First-principles data

1. CsZn2BO3Cl2 in R32: r2SCANh calculated band gap 5.32 eV
2. VCrMoMn3 in I4/mmm: PBEsol volume 11.7 Å³ per atom
3. CuInBrI3 in P1, Se substituting for I (site 3 of 3), 1 in 15: HSE06 calculated widest gap near the Fermi level 1.485 eV, calculated gap between filled and empty levels 1.244 eV, net spin moment of the cell 1 μB, largest spin moment on one atom 0.387 μB
4. Ba₂Au₃ in R3̄m: r2SCAN+SOC calculated band gap 0.00 eV
5. Au₄Sn₂Bi₃(100) in C2/m, film thickness 11.8 Å: HSE06 work function 4.26 eV
6. Sc2C in P-3m1, Ca substituting for Sc, 1 in 18: HSE06 substitution energy 1.47 eV
7. UCuSb in P6₃/mmc, Ta_U, 1 out of 12: PET-OMat-S (machine-learned potential) substitution energy 1.04 eV
8. Sc₄RuAg₃(110) in P4/mmm, film thickness 9.2 Å: HSE06 calculated band gap 0.00 eV
9. W₃TaMo₂Al₂ in Pmm2: r2SCAN+SOC formation energy -0.17 eV per atom
10. SrSiO₃(010) in Pna2₁, film thickness 16.9 Å: PBEsol surface energy 0.59 J/m²
11. Mg₂Zn₃S₄Se in Cm, V_Mg× (next to 3 S and 1 Se), cell size N_atoms = 30: PBEsol (remark: doubtful) net spin moment of the cell 0.313 μB, largest spin moment on one atom 0.072 μB
12. CaLaAgSi₃ in Fmmm, V_La×, pure-element reservoirs, 24-atom supercell: PBEsol formation energy 4.12 eV